Relaxed structures from a DFT study of these cases:
- P on Si's site with added H near the interface of nitrided SiO2 on 4H-SiC(11-20)
- P on Si's site near the interface of nitrided SiO2 on 4H-SiC(11-20)

They can include metastable forms and reference structures, such as a clean host or a free molecule. Learned potentials proposed many of the starting structures, and made any amorphous part.

A periodic cell (C68H5N12O60PSi106), relaxed in r2SCAN:
252
Lattice="10.6618 0 0 0 10.0772 0 0.2082 1.0451 27.3764" pbc="T T T"
Si 2.63 0.181 0.59
C 2.719 2.144 0.554
Si 0.943 2.897 0.629
Si 8.009 0.417 0.72
Si 9.944 5.4 0.679
Si 6.192 7.832 0.705
C 6.296 9.706 0.693
Si 6.263 2.871 0.778
N 0.87 4.659 0.849
Si 4.582 5.302 0.771
Si 0.928 7.855 0.768
N 0.998 9.619 0.842
N 7.848 2.168 0.904
N 6.206 4.623 0.893
N 4.617 7.055 0.898
N 10.001 7.151 0.894
C 0.035 2.145 2.126
C 8.927 4.685 2.122
C 7.197 7.19 2.148
C 3.611 9.677 2.121
Si 0.068 0.256 2.163
Si 5.368 0.282 2.192
C 5.341 2.165 2.24
Si 3.576 2.762 2.195
Si 8.906 2.795 2.172
C 3.576 4.66 2.213
Si 1.812 5.29 2.199
Si 7.158 5.303 2.194
C 1.866 7.171 2.217
Si 3.638 7.771 2.201
Si 8.971 7.817 2.176
C 8.955 9.719 2.151
Si 2.711 0.239 3.703
Si 8.061 0.268 3.729
C 2.687 2.138 3.72
C 8.057 2.171 3.747
Si 0.911 2.772 3.716
C 0.927 4.664 3.744
Si 9.814 5.303 3.724
C 9.821 7.204 3.746
Si 0.948 7.814 3.75
Si 6.29 7.819 3.726
C 0.93 9.707 3.733
C 6.278 9.711 3.72
Si 6.264 2.788 3.758
C 6.278 4.681 3.756
Si 4.487 5.295 3.756
C 4.508 7.195 3.758
Si 0.051 0.261 5.276
Si 5.385 0.263 5.263
C 0.043 2.155 5.27
C 5.374 2.158 5.284
Si 3.592 2.774 5.268
Si 8.931 2.783 5.287
C 3.597 4.663 5.285
C 8.931 4.673 5.273
Si 1.818 5.295 5.281
Si 7.156 5.306 5.288
C 1.831 7.192 5.283
C 7.165 7.2 5.268
Si 3.609 7.819 5.28
Si 8.939 7.822 5.283
C 3.605 9.709 5.255
C 8.936 9.71 5.274
Si 2.712 0.265 6.803
Si 8.046 0.266 6.816
C 2.709 2.158 6.814
C 8.041 2.161 6.828
Si 0.933 2.78 6.812
Si 6.264 2.788 6.82
C 0.934 4.668 6.82
C 6.268 4.676 6.828
Si 4.489 5.302 6.82
Si 9.822 5.303 6.817
C 4.491 7.198 6.816
C 9.823 7.197 6.822
Si 0.937 7.82 6.815
Si 6.268 7.824 6.802
C 0.937 9.709 6.82
C 6.267 9.713 6.801
C 1.821 7.196 8.348
C 7.156 7.204 8.335
Si 3.598 7.826 8.347
C 3.599 9.717 8.345
Si 5.379 10.352 8.334
C 5.377 2.17 8.353
C 10.708 2.156 8.355
Si 3.599 2.787 8.357
Si 8.931 2.781 8.369
C 3.603 4.675 8.357
C 8.934 4.67 8.361
Si 1.823 5.301 8.355
Si 7.16 5.313 8.363
Si 8.93 7.821 8.357
C 8.934 9.71 8.36
Si 10.709 10.34 8.365
C 2.709 2.165 9.904
C 8.041 2.158 9.916
Si 0.928 2.775 9.899
Si 6.268 2.805 9.888
C 0.937 4.663 9.894
C 6.28 4.694 9.912
Si 4.5 5.312 9.89
Si 9.819 5.293 9.906
C 4.492 7.208 9.879
C 9.807 7.189 9.9
Si 0.926 7.815 9.882
Si 6.262 7.837 9.864
C 0.934 9.705 9.913
C 6.267 9.723 9.861
Si 2.708 10.347 9.891
Si 8.048 10.34 9.904
C 10.707 2.14 11.44
C 5.385 2.209 11.416
Si 3.597 2.803 11.446
C 3.635 4.693 11.434
Si 1.839 5.289 11.421
C 1.816 7.193 11.395
C 7.135 7.233 11.406
Si 3.593 7.835 11.402
C 3.598 9.731 11.427
Si 5.377 10.389 11.369
Si 8.921 2.755 11.473
C 8.928 4.655 11.458
Si 7.159 5.318 11.473
Si 8.945 7.815 11.455
C 8.936 9.701 11.456
Si 10.715 10.318 11.476
C 4.526 7.231 12.925
P 6.254 7.897 12.91
C 6.256 9.753 12.871
C 2.682 2.159 13.025
Si 0.909 2.726 13.004
Si 6.275 2.8 12.995
C 0.955 4.632 12.968
Si 4.53 5.322 12.991
Si 9.859 5.27 12.975
C 9.849 7.158 12.987
Si 0.986 7.779 12.97
Si 8.078 10.276 13.037
Si 2.706 10.35 12.985
C 8.035 2.12 13.064
C 6.329 4.718 13.083
C 0.956 9.669 13.072
N 2.047 7.085 14.206
N 10.616 1.978 14.318
N 5.24 2.14 14.251
N 3.55 4.634 14.294
Si 5.345 10.462 14.346
Si 1.942 5.349 14.392
Si 3.601 7.835 14.44
N 9.033 9.542 14.392
Si 3.666 2.88 14.456
C 3.651 9.696 14.462
Si 9.048 2.733 14.558
C 9.105 4.614 14.591
Si 9.088 7.764 14.602
Si 10.625 10.313 14.568
Si 7.348 5.267 14.666
N 7.675 6.896 15.133
H 6.852 7.469 15.244
H 3.143 10.049 15.37
O 6.353 10.054 15.541
O 1.07 5.02 15.742
O 10.135 7.104 15.716
H 8.472 2.223 15.822
O 4.259 7.313 15.837
O 6.433 4.628 15.852
Si 10.155 5.466 15.933
O 3.142 2.514 15.971
O 0.485 9.892 16.083
Si 6.416 9.997 17.131
O 4.127 4.649 17.163
Si 5.724 4.953 17.254
Si 3.308 3.28 17.407
O 9.626 5.043 17.405
Si 4.67 7.551 17.385
O 5.185 9.067 17.606
O 7.809 9.345 17.561
O 6.397 1.401 17.725
O 5.863 6.499 17.692
Si 0.553 9.937 17.718
O 1.876 3.527 18.079
O 0.37 1.398 18.151
O 1.985 9.421 18.27
O 6.349 3.965 18.361
O 3.444 7.309 18.407
O 4.185 2.426 18.485
O 10.1 9.092 18.557
Si 5.788 2.496 18.724
Si 0.933 2.618 19.028
Si 9.909 4.996 18.993
Si 8.546 9.251 18.992
O 0.477 6.002 19.328
Si 2.783 8.472 19.319
O 10.318 3.503 19.462
O 7.897 7.988 19.763
O 8.642 5.472 19.892
O 8.275 10.546 19.94
O 3.998 9.249 20.048
O 6.249 2.21 20.226
O 1.816 2.121 20.282
O 1.825 7.878 20.484
Si 0.687 6.769 20.74
Si 8.45 6.844 20.752
Si 7.209 1.141 20.969
O 9.919 7.39 21.208
Si 4.58 9.727 21.475
O 6.172 10.073 21.492
Si 2.367 1.794 21.749
O 3.757 0.991 21.814
O 1.056 5.704 21.909
O 7.482 6.612 22.018
O 8.058 1.942 22.097
O 1.189 0.942 22.477
O 4.292 8.547 22.543
O 2.675 3.126 22.625
O 9.691 4.102 22.621
O 7.013 4.204 22.914
Si 8.335 3.26 23.011
Si 0.188 5.135 23.157
Si 6.852 5.78 23.276
O 5.315 6.285 23.549
Si 4.942 7.857 23.847
O 10.188 6.344 23.973
O 6.392 8.516 24.057
Si 1.036 10.821 24.074
Si 2.33 3.367 24.188
O 1.206 4.509 24.233
O 10.147 10.705 24.445
O 8.596 2.776 24.543
O 1.922 9.563 24.523
O 7.698 5.964 24.655
O 1.669 2.035 24.823
O 8.887 8.246 25.033
O 7.569 10.515 24.998
O 3.609 3.745 25.082
Si 9.1 6.647 25.107
O 4.016 8.203 25.145
Si 8.901 1.327 25.183
Si 7.436 8.927 25.19
Si 2.86 9.16 25.775
Si 4.043 4.004 26.613
O 9.532 6.125 26.578
O 6.914 8.407 26.622
O 3.395 10.488 26.613
O 9.163 1.33 26.772
O 5.596 3.488 26.825
H 0.408 3.631 26.771
O 4.109 5.633 26.837
O 1.887 8.367 26.799
H 5.966 11.096 27.178

A periodic cell (C68H5N12O60PSi106, charge +1, net moment 1 μB), relaxed in r2SCAN:
252
Lattice="10.6618 0 0 0 10.0772 0 0.2082 1.0451 27.3764" pbc="T T T"
Si 2.638 0.175 0.588
C 2.729 2.135 0.553
Si 0.954 2.885 0.625
Si 8.022 0.404 0.716
Si 9.955 5.39 0.674
Si 6.202 7.819 0.704
C 6.308 9.693 0.695
Si 6.273 2.857 0.771
N 0.88 4.647 0.848
Si 4.593 5.29 0.767
Si 0.938 7.846 0.764
N 1.009 9.609 0.846
N 7.858 2.155 0.903
N 6.217 4.609 0.893
N 4.628 7.041 0.904
N 10.014 7.14 0.897
C 0.047 2.132 2.126
C 8.939 4.671 2.12
C 3.623 9.663 2.121
Si 0.079 0.243 2.161
Si 5.38 0.267 2.189
C 5.353 2.15 2.238
Si 3.588 2.748 2.19
Si 8.918 2.781 2.166
C 3.588 4.645 2.213
Si 1.825 5.277 2.194
Si 7.17 5.288 2.19
C 1.878 7.158 2.216
C 7.209 7.175 2.151
Si 3.649 7.757 2.2
Si 8.983 7.803 2.174
C 8.967 9.704 2.151
Si 2.725 0.222 3.699
Si 8.075 0.252 3.723
C 2.7 2.121 3.72
C 8.07 2.154 3.744
Si 0.925 2.755 3.711
C 0.94 4.648 3.744
Si 9.827 5.286 3.718
C 9.835 7.187 3.747
Si 0.962 7.797 3.746
Si 6.303 7.802 3.726
C 0.944 9.69 3.734
C 6.292 9.694 3.723
Si 6.277 2.77 3.752
C 6.29 4.664 3.757
Si 4.5 5.277 3.752
C 4.522 7.178 3.763
Si 0.066 0.243 5.271
Si 5.4 0.242 5.259
C 0.057 2.136 5.27
C 5.388 2.137 5.284
Si 3.606 2.754 5.263
Si 8.946 2.764 5.278
C 3.61 4.644 5.287
C 8.945 4.654 5.272
Si 1.832 5.275 5.276
Si 7.17 5.285 5.284
C 1.846 7.173 5.286
C 7.18 7.18 5.28
Si 3.625 7.8 5.281
Si 8.955 7.803 5.278
C 3.62 9.689 5.258
C 8.951 9.691 5.272
C 2.723 2.136 6.815
C 8.055 2.139 6.823
Si 0.947 2.759 6.805
Si 6.278 2.764 6.812
C 0.948 4.647 6.822
C 6.281 4.654 6.829
Si 4.502 5.278 6.817
Si 9.837 5.281 6.81
C 4.509 7.175 6.827
C 9.841 7.175 6.822
Si 0.955 7.799 6.812
Si 6.285 7.802 6.81
C 0.953 9.687 6.821
C 6.284 9.689 6.806
Si 2.728 10.32 6.8
Si 8.062 10.322 6.804
Si 8.955 7.799 8.349
Si 5.394 10.325 8.329
C 5.389 2.142 8.351
C 10.721 2.134 8.353
Si 3.611 2.762 8.352
Si 8.945 2.758 8.355
C 8.947 4.646 8.36
C 3.614 4.651 8.362
Si 1.835 5.277 8.352
Si 7.174 5.278 8.359
C 1.842 7.173 8.354
C 7.18 7.173 8.365
Si 3.617 7.802 8.35
C 3.617 9.691 8.351
C 8.952 9.686 8.352
Si 0.066 10.319 8.356
C 2.72 2.139 9.906
C 8.052 2.134 9.903
Si 0.939 2.754 9.891
Si 6.277 2.764 9.881
C 0.945 4.644 9.898
C 6.286 4.66 9.911
Si 4.507 5.279 9.89
Si 9.829 5.268 9.898
C 4.517 7.179 9.901
C 9.837 7.165 9.896
Si 0.963 7.795 9.884
Si 6.28 7.811 9.872
C 0.954 9.683 9.914
C 6.288 9.687 9.866
Si 2.725 10.321 9.888
Si 8.067 10.319 9.881
C 5.386 2.131 11.406
C 10.715 2.13 11.433
Si 3.601 2.765 11.445
C 3.632 4.665 11.437
Si 1.841 5.262 11.426
C 1.861 7.17 11.416
Si 3.634 7.81 11.421
Si 8.993 7.807 11.427
C 3.615 9.695 11.441
C 8.955 9.683 11.428
Si 5.386 10.331 11.364
Si 8.931 2.735 11.45
C 8.927 4.64 11.457
Si 7.153 5.263 11.468
C 7.163 7.204 11.482
Si 10.735 10.31 11.463
P 6.312 7.856 12.922
C 6.286 9.665 12.906
C 2.677 2.144 13.025
C 8.037 2.09 13.02
Si 0.903 2.722 12.999
Si 6.261 2.717 12.967
C 0.942 4.627 12.977
C 6.253 4.604 12.998
Si 4.507 5.269 12.997
Si 9.845 5.267 12.973
C 4.631 7.196 13.017
C 9.887 7.161 12.966
Si 1.016 7.787 12.968
Si 2.714 10.338 12.988
Si 8.107 10.29 12.989
C 0.969 9.668 13.066
N 5.217 2.101 14.238
N 2.067 7.099 14.214
N 7.262 7.389 14.23
N 10.617 1.991 14.31
N 3.512 4.625 14.31
N 9.053 9.607 14.336
Si 1.894 5.367 14.411
Si 8.973 7.865 14.414
Si 5.34 10.435 14.368
Si 3.643 2.861 14.461
Si 3.615 7.832 14.493
C 3.649 9.683 14.47
Si 9.013 2.703 14.552
Si 7.211 4.631 14.591
C 9.063 4.611 14.56
Si 10.647 10.337 14.562
H 6.747 7.433 15.108
H 3.146 10.044 15.378
O 6.351 10.045 15.555
O 0.921 5.214 15.729
O 9.554 7.104 15.739
H 8.499 2.166 15.829
O 6.449 5.251 15.866
Si 9.969 5.502 15.927
O 4.262 7.345 15.9
O 3.154 2.529 15.99
O 0.473 9.894 16.077
O 4.138 4.704 17.119
Si 6.377 10.034 17.154
Si 5.699 5.125 17.289
Si 3.328 3.332 17.413
O 9.533 5.069 17.415
Si 4.585 7.65 17.467
O 5.09 9.177 17.618
O 7.735 9.325 17.589
O 6.409 1.457 17.688
Si 0.512 10.011 17.72
O 5.751 6.614 17.902
O 0.324 1.487 18.093
O 1.889 3.576 18.067
O 6.412 4.021 18.21
O 1.936 9.542 18.32
O 3.305 7.396 18.402
O 4.229 2.522 18.496
O 10.058 9.152 18.534
Si 5.84 2.581 18.682
Si 0.921 2.672 19.007
Si 9.863 5.045 19.003
Si 8.512 9.28 19.006
O 0.416 6.078 19.315
Si 2.701 8.556 19.359
O 10.317 3.564 19.455
O 7.875 8.025 19.791
O 8.598 5.503 19.909
O 8.262 10.597 19.92
O 3.959 9.277 20.061
O 6.324 2.331 20.179
O 1.793 2.141 20.252
O 1.749 7.95 20.514
Si 0.639 6.809 20.752
Si 8.412 6.873 20.78
Si 7.21 1.212 20.951
O 9.877 7.417 21.241
O 6.146 10.159 21.44
Si 4.564 9.778 21.474
Si 2.34 1.829 21.732
O 3.74 1.042 21.8
O 1.029 5.723 21.889
O 7.441 6.634 22.034
O 8.056 1.973 22.102
O 1.176 0.96 22.457
O 4.307 8.596 22.542
O 2.64 3.164 22.604
O 9.687 4.117 22.632
O 7.004 4.222 22.933
Si 8.33 3.283 23.03
Si 0.183 5.156 23.158
Si 6.831 5.795 23.298
O 5.296 6.306 23.561
Si 4.943 7.885 23.844
O 10.177 6.363 23.968
O 6.399 8.531 24.052
Si 1.025 10.838 24.057
Si 2.321 3.39 24.177
O 1.215 4.548 24.233
O 10.137 10.716 24.425
O 1.915 9.585 24.514
O 8.59 2.788 24.557
O 7.688 5.984 24.669
O 1.651 2.058 24.801
O 8.892 8.26 25.045
O 7.563 10.526 25.012
O 3.609 3.741 25.073
Si 9.098 6.66 25.112
O 4.015 8.224 25.138
Si 8.9 1.334 25.184
Si 7.437 8.936 25.193
Si 2.854 9.175 25.763
Si 4.05 3.995 26.604
O 9.538 6.123 26.576
O 6.912 8.398 26.619
O 3.397 10.494 26.607
O 9.179 1.321 26.772
O 5.603 3.477 26.821
H 0.414 3.619 26.77
O 4.118 5.623 26.836
O 1.892 8.37 26.79
H 5.977 11.083 27.18

A periodic cell (C68H5N12O60PSi106), relaxed in r2SCAN:
252
Lattice="10.6618 0 0 0 10.0772 0 0.2082 1.0451 27.3764" pbc="T T T"
Si 2.635 0.173 0.597
C 2.724 2.135 0.559
Si 0.949 2.886 0.634
Si 8.015 0.406 0.726
Si 9.95 5.391 0.68
Si 6.198 7.821 0.712
C 6.303 9.694 0.701
Si 6.268 2.859 0.779
Si 4.588 5.291 0.775
Si 0.934 7.846 0.773
N 7.853 2.157 0.907
N 0.876 4.649 0.851
N 6.212 4.612 0.895
N 4.623 7.043 0.907
N 10.009 7.141 0.9
N 1.005 9.609 0.85
C 0.041 2.133 2.131
C 8.934 4.673 2.123
C 3.618 9.664 2.128
Si 0.075 0.244 2.17
Si 5.376 0.269 2.199
C 5.348 2.152 2.242
Si 3.583 2.75 2.2
Si 8.912 2.783 2.174
C 3.583 4.647 2.218
Si 1.819 5.278 2.202
Si 7.164 5.29 2.196
C 1.874 7.159 2.222
C 7.204 7.177 2.155
Si 3.645 7.758 2.208
Si 8.979 7.805 2.182
C 8.962 9.706 2.157
Si 2.719 0.225 3.711
Si 8.069 0.255 3.735
C 2.694 2.124 3.724
C 8.064 2.158 3.749
Si 0.918 2.758 3.72
C 0.935 4.651 3.747
Si 9.822 5.289 3.725
Si 6.298 7.805 3.736
C 0.938 9.693 3.74
C 6.286 9.697 3.729
Si 6.271 2.773 3.76
C 6.285 4.667 3.757
Si 4.494 5.28 3.76
C 4.517 7.181 3.767
C 9.83 7.191 3.751
Si 0.957 7.8 3.756
Si 0.06 0.247 5.283
Si 5.394 0.246 5.273
C 0.05 2.14 5.274
C 5.381 2.141 5.284
Si 3.599 2.757 5.272
Si 8.939 2.769 5.288
C 3.604 4.647 5.288
C 8.94 4.659 5.272
Si 1.827 5.28 5.284
Si 7.164 5.29 5.288
C 1.841 7.177 5.29
C 7.175 7.184 5.282
Si 3.62 7.803 5.291
Si 8.95 7.808 5.288
C 3.614 9.692 5.265
C 8.945 9.696 5.279
C 2.715 2.14 6.816
C 8.048 2.146 6.827
Si 0.939 2.764 6.815
Si 6.27 2.767 6.818
C 0.942 4.653 6.822
C 6.276 4.659 6.824
Si 4.498 5.283 6.824
Si 9.831 5.288 6.816
C 4.505 7.18 6.831
C 9.835 7.183 6.826
Si 0.95 7.805 6.823
Si 6.281 7.808 6.82
C 0.946 9.693 6.828
C 6.278 9.693 6.814
Si 2.722 10.323 6.814
Si 8.055 10.329 6.821
C 5.381 2.137 8.342
C 10.71 2.142 8.356
Si 3.605 2.762 8.36
Si 8.934 2.766 8.37
C 3.608 4.653 8.359
C 8.941 4.657 8.356
Si 1.832 5.284 8.358
Si 7.168 5.295 8.356
C 1.839 7.179 8.356
C 7.174 7.189 8.364
Si 3.615 7.806 8.364
Si 8.949 7.812 8.362
C 3.61 9.694 8.359
C 8.943 9.699 8.363
Si 5.389 10.322 8.351
Si 10.719 10.326 8.371
C 2.705 2.138 9.9
C 8.041 2.149 9.916
Si 0.934 2.759 9.896
Si 6.257 2.786 9.869
C 0.941 4.653 9.895
C 6.274 4.655 9.873
Si 4.5 5.282 9.894
Si 9.829 5.287 9.895
C 4.514 7.182 9.902
C 9.838 7.183 9.899
Si 0.96 7.805 9.894
Si 6.281 7.807 9.901
C 0.946 9.689 9.922
C 6.277 9.697 9.9
Si 2.722 10.321 9.909
Si 8.053 10.332 9.906
C 10.721 2.13 11.435
C 5.339 2.235 11.368
Si 3.575 2.795 11.435
C 8.948 4.645 11.436
C 3.605 4.669 11.424
Si 7.162 5.21 11.421
Si 1.833 5.282 11.428
C 7.18 7.093 11.424
C 1.865 7.189 11.418
Si 3.656 7.81 11.443
Si 8.968 7.806 11.441
Si 5.377 10.442 11.384
Si 8.95 2.77 11.46
C 3.623 9.708 11.459
C 8.926 9.697 11.453
Si 10.718 10.313 11.476
C 6.285 10.289 12.933
C 2.68 2.164 13.035
C 8.101 2.217 13.041
Si 0.905 2.723 13.008
Si 6.251 2.691 12.976
C 0.938 4.638 12.979
C 6.272 4.6 13.003
Si 4.482 5.231 12.992
Si 9.852 5.279 12.961
C 4.61 7.098 13.011
C 9.896 7.172 12.967
P 6.381 7.501 12.989
Si 1.012 7.807 12.97
Si 2.716 10.355 13.005
Si 8.094 10.413 13.007
H 6.305 9.076 13.092
C 0.956 9.684 13.077
N 2.065 7.139 14.215
N 10.614 1.987 14.332
N 3.474 4.655 14.322
N 7.344 6.959 14.268
N 8.98 9.577 14.338
Si 5.339 0.552 14.407
N 5.201 2.291 14.354
Si 1.887 5.41 14.406
Si 8.922 7.809 14.428
Si 9.052 2.77 14.544
Si 3.607 2.923 14.495
Si 7.262 5.217 14.478
Si 3.65 7.843 14.468
C 3.692 9.715 14.463
C 9.044 4.644 14.562
Si 10.596 10.314 14.564
H 3.162 10.022 15.378
O 6.329 10.12 15.577
O 0.928 5.22 15.732
H 8.452 2.255 15.797
O 6.485 4.815 15.834
O 9.607 7.118 15.756
Si 9.98 5.514 15.926
O 4.219 7.33 15.896
O 3.061 2.543 16.002
O 0.431 9.869 16.081
O 4.152 4.667 17.131
Si 5.741 5.006 17.238
Si 6.407 10.011 17.157
Si 3.308 3.32 17.421
O 9.539 5.051 17.412
Si 4.668 7.578 17.427
O 5.171 9.096 17.644
O 7.797 9.342 17.572
O 5.867 6.534 17.737
Si 0.541 9.957 17.713
O 6.409 1.404 17.779
O 0.418 1.435 18.111
O 1.889 3.599 18.115
O 6.381 3.982 18.302
O 1.966 9.407 18.252
O 4.196 2.472 18.493
O 3.451 7.315 18.456
O 10.09 9.144 18.583
Si 5.801 2.537 18.728
Si 0.937 2.652 19.02
Si 9.865 5.004 18.994
Si 8.531 9.275 19.005
O 0.431 6.02 19.317
Si 2.757 8.485 19.33
O 10.299 3.512 19.444
O 7.891 8.009 19.78
O 8.611 5.478 19.913
O 8.253 10.575 19.943
O 3.947 9.294 20.062
O 6.261 2.285 20.239
O 1.801 2.14 20.282
O 1.793 7.886 20.487
Si 0.661 6.772 20.737
Si 8.431 6.857 20.766
Si 7.193 1.18 20.97
O 9.901 7.394 21.224
Si 4.557 9.758 21.479
O 6.146 10.114 21.474
O 3.743 1.022 21.838
Si 2.349 1.817 21.752
O 1.037 5.699 21.897
O 7.463 6.627 22.031
O 8.047 1.952 22.116
O 1.175 0.957 22.477
O 4.291 8.567 22.541
O 2.649 3.151 22.626
O 9.685 4.101 22.636
O 7.006 4.215 22.93
Si 8.325 3.268 23.029
Si 0.181 5.142 23.159
Si 6.841 5.791 23.289
O 5.304 6.297 23.556
Si 4.937 7.872 23.845
O 10.176 6.354 23.968
O 6.389 8.526 24.058
Si 1.024 10.833 24.074
Si 2.318 3.382 24.193
O 1.203 4.533 24.243
O 10.136 10.712 24.441
O 1.913 9.577 24.527
O 8.585 2.782 24.561
O 7.689 5.976 24.667
O 1.652 2.05 24.823
O 8.885 8.254 25.04
O 7.56 10.52 25.012
O 3.604 3.744 25.085
Si 9.097 6.654 25.111
O 4.01 8.213 25.141
Si 8.895 1.33 25.191
Si 7.431 8.931 25.196
Si 2.854 9.167 25.774
Si 4.045 3.996 26.616
O 9.538 6.125 26.578
O 6.911 8.399 26.625
O 3.396 10.489 26.615
O 9.169 1.32 26.778
O 5.598 3.479 26.826
H 0.412 3.621 26.776
O 4.114 5.625 26.842
O 1.889 8.366 26.799
H 5.972 11.085 27.187
